{"formula": "Pt3Au", "sg": "Pm-3m", "xc": "MACE-MPA-0 (machine-learned potential)", "remark": "without LO-TO splitting", "top optical phonon [cm-1]": 163}
{"formula": "WTi2S2Se2Te2", "sg": "P3m1", "xc": "r2SCAN+rVV10", "density of states within about 0.4 eV of the Fermi level [states/eV per atom]": 0.466}
{"formula": "Ti3CoPd2Ge3", "sg": "Amm2", "case": "-0.5% (001) biaxial strain", "xc": "r2SCAN+rVV10", "density of states within about 0.2 eV of the Fermi level [states/eV per atom]": 0.758}
{"formula": "CsNbCl6 (cesium hexachloroniobate(V))", "sg": "F-43m", "xc": "HSE06", "mean electron mass [m_e]": 2.40}